Computed values

According to DFT-HSE06, K2CoF2Br2 in C2/m has a lattice constant a of 12.76 angstrom, a length of lattice vector c of 7.450 angstrom, a mass density of 3.404 g/cm3, an average nearest-neighbor distance of 2.345 angstrom and a conventional-cell β of 121.4 degrees.
According to vdW-DF3-opt1, Hg2CdTe3 in Cmc21 has a ΔEf of -0.2 eV/atom.